Formula	Symmetry	System	Method	Remark	Result
CsTaOBr4	C2	-	SevenNet-0 (machine-learned potential)	-	B_0 10 GPa
Ta2W3Nb2	R-3m, no. 166	-	DFT-PBEsol	without LO-TO splitting	maximum zone-center phonon frequency (no LO-TO splitting) 234 cm^-1
Mo2NbSi2	P4/mbm	-	HSE12	-	density of states within about 0.2 eV of the Fermi energy 0.447 states/eV per atom
AlBN2	Pm	+2% uniaxial strain along [100]	rVV10	-	mean atomic volume 10.0 Å^3/atom
VPd2Pt	P4/mmm	-2.4% biaxial strain in the (100) plane	DFT (LDA)	-	mean atomic volume 13.6 Å^3/atom
TlCdInI2Br4	C2, no. 5	-	DFT-PBEsol	-	B_0 17 GPa
LiInSeTe	R3m, no. 160	-	DFT-r2SCAN	-	mean atomic volume 29.9 Å^3/atom
Ti3W5	I-4m2, no. 119	-	PET-OMAD-S (machine-learned potential)	-	frequency of the lowest Γ-point optical mode (negative values denote imaginary frequencies) 118.9 cm^-1
LuRhH6	R-3m, no. 166	-	DFT-r2SCAN	-	B_0 86 GPa
CaZrCo2	P4/mmm, no. 123	-	HSE12	doubtful	density of states within about 0.2 eV of the Fermi energy 0.485 states/eV per atom
BaMgSe2	Cmcm	-	evGW0@r2SCAN	-	theoretical direct band gap 3.536 eV
Sc3GeTe2	Immm, no. 71	-	DFT-PBEsol	-	mean atomic volume 23.1 Å^3/atom
LiPbIrH6	F-43m	-	DFT-PBEsol	-	mean atomic volume 10.5 Å^3/atom
L12 HfIr3	-	shear strain of +1.5% between the [001] and [110] directions	DFT-PBEsol	without LO-TO splitting	maximum zone-center phonon frequency (no LO-TO splitting) 180 cm^-1
VTa2NbC4	Pmmm, no. 47	-	PET-OMAD-S (machine-learned potential)	-	frequency of the lowest Γ-point optical mode (negative values denote imaginary frequencies) 45.37 cm^-1
hexagonal close-packed aluminum	-	[0001] axis strained by +1.6%, remaining dimensions unchanged	DFT-r2SCAN	doubtful	strain energy per atom 3.084 meV atom⁻¹